Calculated properties

| compound | space group | system | theory | remark | result |
|---|---|---|---|---|---|
| the first transition state in the aqueous cleavage of the W-O bond of WO2(OH)-OWO2OH (a cluster model of WO3) by H3PO4 | - | 2 further explicit waters, etchant at 1 mol/L, a path on which the metal first binds the new group; at this point: W-O forms | ωB97M-V/SMD//B3LYP-D4 | - | Wiberg bond index of the W–O bond to the leaving group 0.96; intrinsic atomic orbital (IAO) charge on the W center 2.14 e; IAO charge q(O) of the leaving atom -0.81 e; W-O Wiberg bond order (forming bond) 0.04 |
| HF-mediated Mo–O bond scission in the MoO3 model cluster MoO2(OH)-OMoO2OH in water | - | 6 further explicit waters, etchant at 1 mol/L, a path on which the metal first binds the new group | PBE0-D3(BJ)/SMD//B3LYP-D4 | this method missed its lab check; the metal has fewer neighbors than in many solids, so may react far more easily than its film; the metal may hold too few waters; ωB97M-V's barriers on metals are below measured ones; forms with a further bridge, which can be much lower, were left out | ΔG‡(25 °C, largest rise from reactants or any earlier minimum) 35.5 kJ/mol; log₁₀(k_TST/s⁻¹) per bond (25 °C, [etchant] = 1 M) 6.6 |
| α-Al2O3(1-102) after hydroxylation, with 4.1 OH/nm² in terminal and 4.1 OH/nm² in bridging positions | - | surface O atom (bonded to 2 H and Al; accepting an H bond from O, donating an H bond to O; 0.2 Å above the adsorbate-free surface's top heavy atom) beside reacted HBr (split into Br (on Al) and H (on O)), coverage 0.82 per nm² | PBEsol ΔSCF on r2SCAN+rVV10 geometries | its lab check passed, but had no case like this; other products may be lower | binding energy E_b of the oxygen 1s level with respect to the vacuum level of the surface without adsorbates (calibrated to one measured line) 538.81 eV; ΔE_B(O 1s) relative to the substrate line 2.95 eV |
| near-interface Ge dangling-bond defect backed by one Ge and two Si at SiO2 on relaxed Si0.5Ge0.5(001) | - | 0.5 Å into the Si0.5Ge0.5 from interface 2, total charge 0, reaction: Ge-H + HCl → Ge-Cl + H2 | hybrid DFT (HSE06) | one path at one site in one model; the start differs between HSE06 and r2SCAN; not checked against measurements | initial state (IS) energy with the noninteracting neutral passivated defect and HCl gas molecule as the reference 0.49 eV |
| gas-phase dissociation MnCp(CO)(CNMe) → MnCp(CO) + CNMe | - | CNMe: methyl isocyanide | PBE0-D3(BJ)//ωB97X-D3(BJ) | not checked against measurements; a ground state's spin is unsure | BDE(0 K) 1.14 eV |
| ceria (CeO2) | Fm-3m | Re on Ce's site, in the growth that favours it most, with chemical potentials relative to the elements of 0 eV for Re and -6.24 eV for Ce | r2SCAN with HSE06 band edges | not checked against measurements | defect formation energy ΔH_D,q (q = +3, E_F = E_V) -5.75 eV; defect formation energy ΔH_D,q (q = +2, E_F = E_V) -3.63 eV; defect formation energy ΔH_D,q (q = +1, E_F = E_V) -1.23 eV; defect formation energy at mid-gap -0.31 eV |
| monoclinic HfO2 | P21/c | Lu on Hf's site next to a vacancy of O, charge 0, spin 1/2, on the O site with 3 Hf at a mean 2.08 Å, about C1 symmetry, nucleus: Hf with 6 O at 2.04 to 2.23 Å, 3.44 Å from the atom with the most spin | DD-PBE0 on HSE06 geometries | - | local spin population from Voronoi analysis 0.207 electrons |
| cubic Ir | Fm-3m | In impurity on the (111) surface, unreconstructed, with the B step (close-packed, with a triangular microfacet), on the vicinal (332) surface with terraces 12.5 Å wide, one In per 8.1 Å of step, with In in place of a top-layer Ir atom at the step's foot | DFT (PBEsol) | - | Δz above the unrelaxed step-edge atoms -1.91 Å; lateral offset from the unrelaxed step edge toward the lower terrace 0.99 Å; shortest In-Ir interatomic distance 2.67 Å |
| the gas-phase dissociative electron attachment e⁻ + RhCp(vtms)(CO) → RhCp(CO)⁻ + SiMe3(vinyl) | - | vtms: vinyltrimethylsilane | B2GP-PLYP-D3(BJ)//ωB97X-D3(BJ) | not checked against measurements | thermodynamic threshold (T = 0 K) 0.69 eV |
| cubic RuAl | Pm-3m | vacancy-assisted Cr migration, on Ru's site, paired with a vacancy of Ru | PBEsol on r2SCAN geometries | not checked against measurements | vacancy–solute binding energy, positive for attraction 0.05 eV |
| reaction H2* → 2 H* on Al/Sc-terminated Al3Sc(111) precovered with 16.4 Al per nm² | - | 1.16 nm² cell | optB88-vdW//rev-vdW-DF2 | the same calculation in rev-vdW-DF2 missed its lab check on clean surfaces' barriers | activation energy (E_a) relative to the adsorbed reactant state 0.89 eV; energy of the activated complex relative to the reactant in the gas phase 0.82 eV |
| HF-mediated Si–N bond scission in the SiCN model cluster SiF3-N(CH3)2 in water | - | 3 further explicit waters, etchant at 1 mol/L, associative path | DLPNO-CCSD(T)/CBS//B3LYP-D4 plus ωB97M-V/SMD solvation | this method missed its lab check; rough, as its top isn't a saddle; ωB97M-V's Si-N barriers are far below those from measured etch rates | ΔG‡(25 °C, largest rise from reactants or any earlier minimum) 63.4 kJ/mol; log₁₀(k_TST/s⁻¹) per bond (25 °C, [etchant] = 1 M) 1.7 |
| amorphous phase of HfSiO4 | - | reaction Hf-O + CH3OH → Hf-OCH3 + H-O of one molecule with one Hf-O bond, at one 2.19 Å bond picked as typical, with the attacked Hf bonded to 7 O, and the leaving O to 1 Si and 2 Hf at angles of 87° and 136° to the bond | r2SCAN+rVV10 | this method missed its lab check on reaction energies; a learned potential made the glass; other bonds change too; the search is unsure in glasses with a metal; the attacked bond doesn't fully break | ΔE_r with respect to the isolated gas molecule and the empty glass host (exothermic if < 0) 0.17 eV |
| wurtzite AlN | - | interstitial N neighboring interstitial N (N_i–N_i), charge -1, spin 1/2, about C1 symmetry, nucleus: Al with 4 N at 1.80 to 1.86 Å, 2.58 Å from the atom with the most spin | DD-PBE0 on HSE06 geometries | - | aluminum-27 nuclear quadrupole coupling eQV_zz/h 5.81 MHz; local spin population from Voronoi analysis 0.013 electrons |
| bare InAs(110) facet | - | reaction TiCl4 → TiCl3* + Cl* (dissociative adsorption), 1.57 nm² cell | rev-vdW-DF2//r2SCAN+rVV10 | r2SCAN+rVV10 missed its lab check on barriers | activation energy with respect to the adsorbed reactant 0.25 eV; E_TS relative to separated reactants -0.55 eV; E_a,rev 0.29 eV; energetic span of the reaction path (largest rise from any state to a later one) 0.25 eV |
| gas-phase reaction Ru(CO)4(NMe3) → Ru(CO)4 + NMe3 | - | - | a collision-limit estimate on r2SCAN-D4//PBE0-D3(BJ) | not checked against measurements | log10 of the upper limit to the high-pressure-limit rate constant (s⁻¹) at 200 °C 8.1; log10 of the upper limit to the high-pressure-limit rate constant (s⁻¹) at 300 °C 10.1; log10 of the upper limit to the high-pressure-limit rate constant (s⁻¹) at 400 °C 11.5 |
| zinc-blende SiGe | F-43m | missing Si atom neighboring Sb incorporated on the Si sublattice (v_Si–Sb_Si), an ordered alloy, net spin 1 μB at charge 0 and 2 μB at charge -1 | DD-r2SCAN + one-dimensional multiphonon theory with HSE06 coupling | the same atoms are lower as another defect; the spin is unsure; from an extrapolated curve; other routes probably dominate; such values missed their lab check badly, and real capture can be far faster | hole-capture cross section of the -1 charge state at room temperature, direct multiphonon process 4.5e-18 cm² |
| HfZrO4 | Pc | missing O atom neighboring Sr incorporated on the Hf sublattice (v_O–Sr_Hf), polar orthorhombic phase, Hf and Zr in alternate (001) planes, charge +1, spin 1/2, on the O site with 2 Hf and 1 Zr at a mean 2.11 Å, about C1 symmetry, nucleus: Hf with 7 O at 2.09 to 2.23 Å, 3.81 Å from the atom with the most spin | r2SCAN on HSE06 geometries | this charge is never the stable one; the isotropic part lacks core polarization | A_iso(¹⁷⁷Hf) -12.4 MHz; axial part (A∥ − A_iso)/2 of the ¹⁷⁷Hf hyperfine tensor 1.13 MHz |
| α-cristobalite SiO2(101) with 4.9 single silanols per nm² | - | band of the Si-O stretch of O bonded to Hf and Si (mixed with the Hf-O stretch of O bonded to Hf and Si; one mode per cell) at the reacting site before the step Hf-O-H* + Ti(OMe)4 → Hf-O-Ti(OMe)3* + MeOH (earlier: HfCl4 binds at O-H and loses Cl as HCl, then H2O replaces the grafted group's Cl with OH, releasing HCl (three times)), 1.6 nm² cell | r2SCAN+rVV10 | - | mean length of the bonds involved in the stretch 1.608 Å; k_∥ (Cartesian, interatomic, along the bond) 26.6 eV/Å²; weight of the assigned motion in the band 51 % |
| cubic RuSi | Pm-3m | under a constant hydrostatic pressure of 8 GPa, in tension along [111], other stresses relaxed, stress and strain counted from the hydrostatic state | DFT (r2SCAN) | past the first instability in r2SCAN | relative change in volume ΔV/V_0 under 25% tensile strain 9.7 %; relative change in volume ΔV/V_0 under 27.5% tensile strain 10.6 %; relative change in volume ΔV/V_0 under 30% tensile strain 11.5 %; relative change in volume ΔV/V_0 under 32.5% tensile strain 12.3 % |
| hcp Ru (20-21)[1-210] symmetrical tilt grain boundary containing Mg | - | 1.39 solute atoms per nm² | RPBE | the same calculation in r2SCAN missed its lab check | solute segregation energy from its most stable site in bulk Ru to the most favourable segregation site (negative for exothermic segregation) -0.94 eV |
| amorphous InGaZnO_x (In/Ga/Zn molar ratio 3/2/1) | - | In atom (with a share of the trapped electrons; neighbours O at 2.13, 2.13 and 2.18 Å; nearest metal Zn at 3.04 Å; 1.7 Å from the defect) at an O vacancy (charge 0; the missing O was bonded to 2 In, 1 Ga and 1 Zn; nearest metals In at 1.7 Å, Ga at 1.8 Å, Zn at 2.2 Å, In at 2.4 Å and In at 3.4 Å) | HSE06 ΔSCF on r2SCAN geometries | not checked against measurements; a learned potential made the glass | E_B(In 3d) − ⟨E_B(In 3d, defect-free film)⟩ -0.37 eV |
| gaseous SiEtF3 | - | name: ethyltrifluorosilane | G0W0@ωB97X-D3(BJ)//ωB97X-D3(BJ) | not checked against measurements | ionisation energy of occupied level 14, counted from the highest, degenerate levels grouped 21.5 eV; ionisation energy of occupied level 15, counted from the highest, degenerate levels grouped 25.1 eV; ionisation energy of occupied level 16, counted from the highest, degenerate levels grouped 37.6 eV; ionisation energy of occupied level 17, counted from the highest, degenerate levels grouped 38.4 eV |
| H/Si(110) (1 ML, on-top sites) | - | ordered monolayer of the alkene C14H28 (Si-H* + R-CH=CH2 → Si-CH2CH2R*, R = dodecyl) | optB88-vdW on rev-vdW-DF2 geometries | this kind of calculation missed its lab check | most favorable packing density by energy per molecule (3.19 or 4.79) 4.79 molecules/nm² |